Simulation summary

Compound & Space group & Functional & Result \\
\hline
Zn2SnS4 & I-42m & r²SCAN & mean on-site force constant Φ$_{ii}$ of Zn 106 N/m; mean on-site force constant Φ$_{ii}$ of Sn 235 N/m; mean on-site force constant Φ$_{ii}$ of S 141 N/m \\
C14H10O6U & C2/m & r2SCAN+rVV10 & mean on-site force constant Φ$_{ii}$ of U 776 N/m; mean on-site force constant Φ$_{ii}$ of H 230 N/m; mean on-site force constant Φ$_{ii}$ of C 799 N/m; mean on-site force constant Φ$_{ii}$ of O 351 N/m \\
MgNi$_3$B$_2$ & #181 & r²SCAN & mean on-site force constant Φ$_{ii}$ of Mg 91 N/m; mean on-site force constant Φ$_{ii}$ of Ni 219 N/m; mean on-site force constant Φ$_{ii}$ of B 189 N/m \\
Ba$_4$CaMn$_2$MoO$_{12}$ & #160 & r2SCAN+U & mean on-site force constant Φ$_{ii}$ of Ba 80 N/m; mean on-site force constant Φ$_{ii}$ of Ca 201 N/m; mean on-site force constant Φ$_{ii}$ of Mn 474 N/m; mean on-site force constant Φ$_{ii}$ of Mo 632 N/m; mean on-site force constant Φ$_{ii}$ of O 188 N/m \\
Sr2CaMoO6 & P21/c & r²SCAN & mean on-site force constant Φ$_{ii}$ of Sr 105 N/m; mean on-site force constant Φ$_{ii}$ of Ca 174 N/m; mean on-site force constant Φ$_{ii}$ of Mo 528 N/m; mean on-site force constant Φ$_{ii}$ of O 179 N/m \\
nickel hexathiohypodiphosphate (NiPS$_3$) & #12 & r2SCAN+rVV10 & mean on-site force constant Φ$_{ii}$ of Ni 95 N/m; mean on-site force constant Φ$_{ii}$ of P 376 N/m; mean on-site force constant Φ$_{ii}$ of S 160 N/m \\
scandium digermanide (ScGe$_2$) & #63 & r²SCAN & mean on-site force constant Φ$_{ii}$ of Sc 121 N/m; mean on-site force constant Φ$_{ii}$ of Ge 100 N/m \\
CaZn$_2$Al$_2$ & #139 & r²SCAN & mean on-site force constant Φ$_{ii}$ of Ca 62 N/m; mean on-site force constant Φ$_{ii}$ of Zn 94 N/m; mean on-site force constant Φ$_{ii}$ of Al 90 N/m \\
Bi$_2$OF$_4$ & #15 & r2SCAN+rVV10 & mean on-site force constant Φ$_{ii}$ of Bi 193 N/m; mean on-site force constant Φ$_{ii}$ of O 179 N/m; mean on-site force constant Φ$_{ii}$ of F 75 N/m \\
Cs$_2$V$_4$O$_9$ & #84 & r2SCAN+U & mean on-site force constant Φ$_{ii}$ of Cs 29 N/m; mean on-site force constant Φ$_{ii}$ of V 570 N/m; mean on-site force constant Φ$_{ii}$ of O 245 N/m \\
Rb2As3 & Fmmm & r2SCAN+rVV10 & mean on-site force constant Φ$_{ii}$ of Rb 29 N/m; mean on-site force constant Φ$_{ii}$ of As 118 N/m \\
ScVCo$_2$Sb$_2$ & #31 & r²SCAN & mean on-site force constant Φ$_{ii}$ of Sc 160 N/m; mean on-site force constant Φ$_{ii}$ of V 165 N/m; mean on-site force constant Φ$_{ii}$ of Co 187 N/m; mean on-site force constant Φ$_{ii}$ of Sb 207 N/m \\
CaZnCo$_2$F$_8$ & #65 & r2SCAN+U & mean on-site force constant Φ$_{ii}$ of Ca 180 N/m; mean on-site force constant Φ$_{ii}$ of Zn 164 N/m; mean on-site force constant Φ$_{ii}$ of Co 197 N/m; mean on-site force constant Φ$_{ii}$ of F 105 N/m \\
In$_2$Ir$_2$O$_7$ & #227 & r²SCAN & mean on-site force constant Φ$_{ii}$ of In 154 N/m; mean on-site force constant Φ$_{ii}$ of Ir 633 N/m; mean on-site force constant Φ$_{ii}$ of O 218 N/m \\
BiAuO$_3$ & #62 & r2SCAN+rVV10 & mean on-site force constant Φ$_{ii}$ of Bi 165 N/m; mean on-site force constant Φ$_{ii}$ of Au 466 N/m; mean on-site force constant Φ$_{ii}$ of O 185 N/m \\
CaMgSi & Pnma & r²SCAN & mean on-site force constant Φ$_{ii}$ of Ca 67 N/m; mean on-site force constant Φ$_{ii}$ of Mg 77 N/m; mean on-site force constant Φ$_{ii}$ of Si 90 N/m \\
K$_4$P$_2$S$_6$·4H$_2$O & #14 & r²SCAN & mean on-site force constant Φ$_{ii}$ of K 32 N/m; mean on-site force constant Φ$_{ii}$ of H 260 N/m; mean on-site force constant Φ$_{ii}$ of P 378 N/m; mean on-site force constant Φ$_{ii}$ of O 532 N/m; mean on-site force constant Φ$_{ii}$ of S 135 N/m \\
NiPt$_3$ & #123 & r²SCAN & mean on-site force constant Φ$_{ii}$ of Ni 145 N/m; mean on-site force constant Φ$_{ii}$ of Pt 183 N/m \\
Heusler Ni2ZrIn & Fm-3m & r²SCAN & mean on-site force constant Φ$_{ii}$ of Ni 65 N/m; mean on-site force constant Φ$_{ii}$ of Zr 161 N/m; mean on-site force constant Φ$_{ii}$ of In 148 N/m \\
BaY$_2$PtO$_5$ & #127 & r²SCAN & mean on-site force constant Φ$_{ii}$ of Ba 92 N/m; mean on-site force constant Φ$_{ii}$ of Y 210 N/m; mean on-site force constant Φ$_{ii}$ of Pt 446 N/m; mean on-site force constant Φ$_{ii}$ of O 175 N/m \\
caesium iodate (CsIO$_3$) & #160 & r²SCAN & mean on-site force constant Φ$_{ii}$ of Cs 34 N/m; mean on-site force constant Φ$_{ii}$ of I 643 N/m; mean on-site force constant Φ$_{ii}$ of O 201 N/m \\
rhombohedral gallium(III) fluoride & - & r²SCAN & mean on-site force constant Φ$_{ii}$ of Ga 362 N/m; mean on-site force constant Φ$_{ii}$ of F 156 N/m \\
Ca$_2$(Se$_2$O$_5$)(SeO$_3$) & #2 & r²SCAN & mean on-site force constant Φ$_{ii}$ of Ca 117 N/m; mean on-site force constant Φ$_{ii}$ of Se 551 N/m; mean on-site force constant Φ$_{ii}$ of O 226 N/m \\
BaScS$_2$F & #123 & r²SCAN & mean on-site force constant Φ$_{ii}$ of Ba 59 N/m; mean on-site force constant Φ$_{ii}$ of Sc 169 N/m; mean on-site force constant Φ$_{ii}$ of S 99 N/m; mean on-site force constant Φ$_{ii}$ of F 84 N/m \\
CH$_5$FO$_4$PSc & #19 & r2SCAN+rVV10 & mean on-site force constant Φ$_{ii}$ of Sc 300 N/m; mean on-site force constant Φ$_{ii}$ of H 239 N/m; mean on-site force constant Φ$_{ii}$ of C 779 N/m; mean on-site force constant Φ$_{ii}$ of P 952 N/m; mean on-site force constant Φ$_{ii}$ of O 398 N/m; mean on-site force constant Φ$_{ii}$ of F 125 N/m \\
BaSr2CaTe4 & P2/m & r2SCAN+rVV10 & mean on-site force constant Φ$_{ii}$ of Ba 77 N/m; mean on-site force constant Φ$_{ii}$ of Sr 63 N/m; mean on-site force constant Φ$_{ii}$ of Ca 44 N/m; mean on-site force constant Φ$_{ii}$ of Te 64 N/m \\
Sr$_2$C$_3$ & #43 & r²SCAN & mean on-site force constant Φ$_{ii}$ of Sr 98 N/m; mean on-site force constant Φ$_{ii}$ of C 425 N/m \\
ZnRu$_2$O$_6$ & #150 & r²SCAN & mean on-site force constant Φ$_{ii}$ of Zn 170 N/m; mean on-site force constant Φ$_{ii}$ of Ru 449 N/m; mean on-site force constant Φ$_{ii}$ of O 209 N/m \\
Heusler Ni$_2$HfGa & - & r²SCAN & mean on-site force constant Φ$_{ii}$ of Ni 78 N/m; mean on-site force constant Φ$_{ii}$ of Hf 204 N/m; mean on-site force constant Φ$_{ii}$ of Ga 117 N/m \\
EuNi$_2$As$_2$ & #139 & r²SCAN & mean on-site force constant Φ$_{ii}$ of Eu 89 N/m; mean on-site force constant Φ$_{ii}$ of Ni 91 N/m; mean on-site force constant Φ$_{ii}$ of As 143 N/m \\
ordered Ba$_{0.25}$Ca$_{0.75}$Se & #194 & r2SCAN+rVV10 & mean on-site force constant Φ$_{ii}$ of Ba 85 N/m; mean on-site force constant Φ$_{ii}$ of Ca 75 N/m; mean on-site force constant Φ$_{ii}$ of Se 79 N/m \\
Bi$_2$PdO$_4$ & #130 & r²SCAN & mean on-site force constant Φ$_{ii}$ of Bi 204 N/m; mean on-site force constant Φ$_{ii}$ of Pd 356 N/m; mean on-site force constant Φ$_{ii}$ of O 164 N/m \\